Simulation summary

Calculations on an O atom (bonded to 1 In, 1 Ga and 1 Zn; to 1 In, 1 Ga and 2 Zn without the defect; 2.71 Å from the defect) at an O vacancy (charge +2; the missing O was bonded to 3 In and 1 Ga; nearest metals In at 2.0 Å, In at 2.2 Å, Ga at 2.8 Å, In at 2.8 Å and In at 3.5 Å) in melt-quenched amorphous InGaZnO4 (quench rate 270 K/ps) with DFT-r2SCAN (remark: such values missed their lab check; a learned potential made the glass; the structure isn't a minimum in HSE06; includes a lasting rearrangement of the glass) yield a C_Q(¹⁷O) of 3.37 MHz and a quadrupole asymmetry parameter η of 0.78.